Computed values

Calculations on AgAu₃ in Pmm2, orthorhombic (at p = 3 GPa) with vdW-DF-cx yield a volume per atom of 16.7 Å³/atom.
Calculations on TiSiO₄ in I4̄m2, tetragonal with MACE-MPA-0 (machine-learned potential) (remark: without LO-TO splitting) yield a highest Γ-point phonon frequency of 776 cm⁻¹.
With PET-MAD-S 1.6 (machine-learned potential), we obtain for InPtAu₂ in I4/mmm, tetragonal (remark: without LO-TO splitting) a highest Γ-point phonon frequency of 145 cm⁻¹.
Calculations on Lu₃As₂S in P3̄m1, trigonal with WC yield an electronic density of states near the Fermi level (within about 0.2 eV) of 0.242 states/eV per atom.
With TM, we obtain for AlTiC in P4/nmm, tetragonal a heat of formation of -0.52 eV/atom.
With DFT-PBEsol, we obtain for ZnHgCd₂STe₃ in Amm2, orthorhombic a wavenumber of the lowest-lying optical phonon at the Brillouin zone centre (negative if imaginary) of 12.47 cm⁻¹.
Calculations on Ti2InAl in P4/mmm with PET-OMat-S (machine-learned potential) yield a polycrystalline shear modulus in the Voigt-Reuss-Hill approximation of 57.09 GPa, an E_Hill of 144.0 GPa, a C11 of 180.0 GPa, a C12 of 46.27 GPa, a C13 of 73.56 GPa and a C33 of 156.8 GPa.
Calculations on BaHBrCl in Pm (at 4 GPa) with DFT-r2SCAN yield a volume per atom of 24.4 Å³/atom.
With HSE06+D3(BJ), we obtain for BiZnI in Cmcm, orthorhombic a calculated smallest valence-to-conduction band gap at the same k-point of 0.551 eV.
With DFT-PBEsol, we obtain for PtPdGeSi in Pmn21 a heat of formation of -0.61 eV/atom.
With PET-OMAD-S+D3(BJ) (machine-learned potential), we obtain for ordered Hf₀.₅Zr₀.₅S₂ in P2/m, monoclinic a volume per atom of 20.6 Å³/atom.
Calculations on Ga₂InSe₂ in R3m, rhombohedral with PET-OMat-S (machine-learned potential) yield a B0 of 40 GPa.